Computed values

PBE gives La2YLuO6 in P3m1 (remark: doubtful) a harmonic average of the effective mass of holes over crystal directions of 4.243 m₀.
PBEsol gives RuCo2Cu in Cm ((100)-plane biaxial strain: +3%, cell clamped out of plane) a magnetization M of 0.9 Bohr magnetons per atom.
GW (G0W0@PBE) gives CsMgF3 in Pm-3m a calculated bandgap energy of 10.6 eV.
LDA gives ordered In0.8Al0.2P0.8As0.2 in Imm2 an electron effective mass m* of 0.06 m₀.
PBE gives ordered Hf0.5Ti0.5O2 in P2_1/m (remark: doubtful) a harmonic average of the effective mass of holes over crystal directions of 1.177 m₀.
PBE+D3 gives ordered ZnS0.5Se0.5 in P3m1 ((0001)-plane biaxial strain: -4.5%, cell clamped out of plane) a calculated bandgap energy of 1.5 eV.
HSE06@PBE predicts that a two-dimensional crystal of ordered Sn0.5Ge0.5Se0.5Te0.5 (+1.6% in-plane uniaxial strain perpendicular to the shortest lattice vector, other dimensions fixed) (remark: doubtful: the step to a band edge, which was taken from another method's bands, may not hold here) has a calculated bandgap energy of 0.9 eV.
PBEsol predicts that ordered InAs0.25Sb0.75 in P3m1 has a lattice parameter a of 4.525 Å, a c of 14.89 Å, a calculated density of 5.659 g/cm^3 and a ⟨dNN⟩ of 2.750 Å.
rVV10 gives PbSiP2 in R3m (at 8 gigapascals) a lattice parameter a of 3.578 Å, a c of 24.15 Å, a calculated density of 5.529 g/cm^3, a ⟨dNN⟩ of 2.331 Å, a minimum first-shell coordination distance d_min of Si of 2.191 Å and a longest center-to-vertex distance in the Si coordination polyhedron of 2.283 Å.
revPBE gives Ni3Cu3Sn2 in Pm (at 6 gigapascals) an electronic density of states near the Fermi level (within about 0.2 eV) of 0.523 states/eV per atom.
PBE predicts that GeHf5N8 in I-4 ((001)-plane biaxial strain: +2%, cell clamped out of plane) has a ⟨dNN⟩ of 1.985 Å, a minimum first-shell coordination distance d_min of N of 1.916 Å and a longest center-to-vertex distance in the N coordination polyhedron of 2.272 Å.
PBEsol gives Nd2HgSiO6 in P4/mmm a mean atomic volume of 13 Å^3/atom.
revPBE predicts that GeSi3 in R3m (+3% biaxial strain in the (0001) plane) has a calculated lowest direct bandgap of 0.438 eV.
PBE predicts that TiYAl2O6 in P-3m1 (+4.5% shear strain between [1-100] and [0001]) has a spin polarization near EF of 100 %, a maximum atom-resolved spin moment of 0.868 Bohr magnetons, a ΔE vs. the undeformed cell of 8.653 meV per atom and a stress in shear of 5.528 GPa.
PBEsol gives layered perovskite K2MnF4 ((001) in-plane biaxial strain of -0.5%) a calculated bandgap energy of 2.1 eV.
r²SCAN+rVV10 gives AuO2F6 in P-1 (at 1.5 gigapascals) (remark: doubtful: the average over energy may be far from the value at the Fermi level itself, and can even change the other way) an electronic density of states near the Fermi level (within about 0.2 eV) of 0.734 states/eV per atom.